Calculated properties

HSE06 predicts that a (11-20) film of Mo2C (about 10 Å thick, with Cr for the outermost Mo) has a theoretical band gap of 0.0 eV. PBEsol gives the Sc<sub>4</sub>TiN<sub>4</sub> (100) surface (space group I4/m, #87) (d<sub>slab</sub> = 10.4 Å) a theoretical band gap of 0.0 eV. SevenNet-0 (machine-learned potential) gives a neutral Ba interstitial in BaOsTeO6 (space group P312) (27-atom cell, from the pure elements) a ΔE<sub>f</sub> of -2.1 eV. r2SCAN predicts that neutral zinc on the tin site in Zn<sub>2</sub>SnSe<sub>4</sub> (space group P-42m, #111) (28-atom supercell) has an avg. 1NN radial relaxation around the defect (+ outward, − inward) of -0.110 Å and a maximum change in position of a host atom of 0.127 Å. mBEEF predicts that the ordered In<sub>0.5</sub>Al<sub>0.5</sub>P<sub>0.5</sub>Sb<sub>0.5</sub> (11-20) surface (space group P3m1, #156) (d<sub>slab</sub> = 6.3 Å) (remark: doubtful: it includes the strain energy of another functional's geometry) has a γ<sub>surf</sub> of 0.5 J m-2. B3LYP gives CaMn<sub>2</sub>NAs (space group Cmcm, #63) a theoretical maximum bandgap in the neighbourhood of the Fermi energy of 1.867 eV, a theoretical E<sub>LUMO</sub> − E<sub>HOMO</sub> of 1.867 eV and a largest local magnetic moment (spin contribution) of 3.504 μ_B. r2SCAN predicts that the neutral oxygen self-interstitial in RuAgO<sub>3</sub> (space group Pmmm, #47) (30-atom supercell) has a DOS near E<sub>F</sub> (about ±0.4 eV) of 0.516 states/eV per atom. HSE06 predicts that ruthenium on the hafnium site in HfSe<sub>3</sub> (space group P2<sub>1</sub>/m, #11) (site fraction 1/8) (remark: doubtful: it includes the strain energy of another functional's geometry) has an energy of substitution of 4.4 eV. GFN1-xTB (tight binding) gives tantalum on the tungsten site (next to 6 Se) in ordered W<sub>0.75</sub>Mo<sub>0.25</sub>S<sub>0.5</sub>Se<sub>1.5</sub> (space group Cm, #8) (site fraction 1/6) a theoretical maximum bandgap in the neighbourhood of the Fermi energy of 1.068 eV and a theoretical E<sub>LUMO</sub> − E<sub>HOMO</sub> of 0.000 eV. HSE06 predicts that neutral zirconium on the titanium site in ScZrTiAl (space group P4/nmm, #129) (32-atom supercell) has a DOS near E<sub>F</sub> (about ±0.4 eV) of 0.724 states/eV per atom. optB88-vdW+U gives Be<sub>3</sub>Mn<sub>4</sub>Si<sub>3</sub>O<sub>12</sub>S (space group P-43n, #218) (remark: not the ground state) a largest local magnetic moment (spin contribution) of 4.641 μ_B. HSE06 gives N substituting for O in Ba2Y2Ge2O (space group I4/mmm) (1 in 5) an energy of substitution of 3.1 eV. optB86b-vdW predicts that a neutral silicon-site vacancy (site 7 of 7) in ordered Sn<sub>0.5</sub>Si<sub>3.5</sub>C (space group Cm, #8) (30-atom supercell) has a DOS near E<sub>F</sub> (about ±0.4 eV) of 0.126 states/eV per atom. GAM gives a (010) thin film of Ba<sub>2</sub>PtAuAl<sub>4</sub> (thickness ≈ 8 Å, indices referred to the ordered cell, Ga substituted for the outermost Al) an E<sub>vac</sub> − E<sub>F</sub> of 3.5 eV. r²SCAN+rVV10+SOC predicts that Ti (space group P6/mmm) has a DOS near E<sub>F</sub> (about ±0.4 eV) of 1.016 states/eV per atom. r²SCAN+rVV10 gives the ordered CdS<sub>0.2</sub>Se<sub>0.8</sub> (100) surface (space group I-4m2, #119) (d<sub>slab</sub> = 6.4 Å) a γ<sub>surf</sub> of 0.5 J m-2.